DFT results

At the r2SCAN+U+rVV10 level, WCs2Br2Cl4 [I4/mmm, tetragonal] shows a W-projected spin moment magnitude from a calculation with spin-orbit coupling of 1.22 Bohr magnetons.
According to r2SCAN, the Rh-Ag-Zn compound RhAg4Zn5 [P4/mmm, tetragonal] has a g(EF) of 0.23 per eV per atom.
At the r2SCAN level, the Tc-Os compound TcOs [P-6m2, hexagonal] shows an imaginary part of the interband dielectric function at 0.5 eV of 75, an imaginary part of the interband dielectric function at 0.75 eV of 39, an imaginary part of the interband dielectric function at 1 eV of 28, an imaginary part of the interband dielectric function at 1.25 eV of 27, an imaginary part of the interband dielectric function at 1.5 eV of 25 and an imaginary part of the interband dielectric function at 2 eV of 25.
According to r2SCAN, Mg3Rh4B2 (magnesium rhodium boride) [P2/m, monoclinic] has a stiffness coefficient c46 of 0.5 GPa.
According to r2SCAN, CsIF2 [P63/mmc, hexagonal] has a hole effective mass mh* in the (001) plane of 3.2 m_e and a hole eff. mass (c direction) of 21 m_e.
According to r2SCAN+rVV10, the Y-Co-Bi compound Y6CoBi2 [P-62m, hexagonal] has a mean atoms-in-molecules (AIM) basin volume for Y of 20.7 Å3, a mean atoms-in-molecules (AIM) basin volume for Co of 37.7 Å3 and a mean atoms-in-molecules (AIM) basin volume for Bi of 43.8 Å3.
According to r2SCAN+rVV10, SrCaY2Te4 (strontium calcium yttrium telluride) [P2/m, monoclinic] has a ρλ along the worst axis of 32.2 ×10⁻¹⁶ Ω m².
According to r2SCAN, WRu5Si4 [P4/mmm] (remark: metallic, and in good metals electrons carry most of the heat) has a ratio of bulk to shear moduli (K/G) of 2.33, a longitudinal elastic wave velocity (vl) of 6.66 km s⁻¹, a speed of sound (transverse waves) of 3.48 km s⁻¹, an average speed of sound of 3.89 km s⁻¹, a Debye temperature θD of 496 K and a κph,min of 1.4 W m-1 K-1.